First-principles data

formula  case  method  remark  transition-state energy relative to the initial state, excluding zero-point energy [eV]
near-surface S out-diffusion in W(100)  1.2 S atoms/nm² coverage, out of the favoured site 2.15 to 4.3 Å below the surface into the favoured surface site  BEEF-vdW on rescaled rev-vdW-DF2 geometries  not checked against measurements; a host atom moved far off its site; the saddle leads to a state with a displaced host atom; not the effective barrier, as the route passes a lower minimum that would trap the atom  0.46